First-principles data

Ca₂CoPt₃ [C2/m]; PET-OMat-S (machine-learned potential); bulk modulus B: 114 GPa
BaLuO₂Cl [P4mm]; PBEsol; bulk modulus B: 52 GPa
Ga₂Al₂AsSb₃ [P3m1]; LDA; bulk modulus B: 59 GPa
NbMo₄Pt₂Ru [P4̄m2]; PBEsol; bulk modulus B: 262 GPa
Sn4SSe2Te [C2/m]; PET-OMAD-S (machine-learned potential); bulk modulus B: 50 GPa
SrCa3Te3S [Amm2]; PET-MAD-S 1.6 (machine-learned potential); bulk modulus B: 42 GPa
CsNa2Sc3Se6 [Cm]; PET-OMat-S (machine-learned potential); bulk modulus B: 38 GPa
Ta₃Cu₂ [I4/mmm]; EAM (force field); bulk modulus B: 127 GPa
Co₂AlSi₂ [P3̄m1]; PET-OMAD-S (machine-learned potential); bulk modulus B: 179 GPa
LiCu₂Si [Fm3̄m], at p = 20 GPa; PBEsol; bulk modulus B: 205 GPa
Mg₄Cu₂SnGe [P6̄m2]; PBEsol; bulk modulus B: 60 GPa
Ba₂HgGe [Fm3̄m]; PET-OMAD-S (machine-learned potential); bulk modulus B: 31 GPa